DFT results

HSE06 gives the (100) surface of Pt₂NiZn (I4/mmm) (slab thickness = 3.9 Å) a net spin moment of 0.36 Bohr magnetons per atom.
HSE06 gives a 2D slab of stannous bromide (P3̄m1) (thickness of 2 layers) an ionization potential (IP) of 6.89 eV.
r2SCAN+SOC gives the (10-10) surface of Ba2Cu6P3 (P-62m) (13.3 Å film) a N(E) within ~0.2 eV of E_F of 0.196 states/eV per atom.
r²SCAN gives the (10-10) surface of CaTaN2 (R-3m) (5.4 Å film) an electron work function of 3.74 eV.